DFT results

1. low quartz (silicon(IV) oxide), point defect Os_{Si}, total magnetic moment 3 μB for q = -1 and 2 μB for q = -2, metastable configuration at q = -2: DFT (r2SCAN) (remark: this method missed its lab check) trap level E_t − E_v (−/2−) 6.50 eV, trap depth E_c − E_t (−/2−) 0.11 eV
2. Ge(110) with a single hydrogen atom chemisorbed on each first-layer germanium atom, etch step (*Ge)(*GeH)2GeH + H2(g) → (*Ge)(*GeH)GeH2 + *GeH2 (H2 breaking the Ge-Ge chain bond), cell area 1.36 nm²: rev-vdW-DF2//r2SCAN+rVV10 (remark: r2SCAN+rVV10 missed its lab check on barriers) reaction barrier measured from the adsorbed initial state 2.70 eV, transition-state energy minus the sum of the isolated reactant energies 2.66 eV, backward activation energy E_a,b 1.66 eV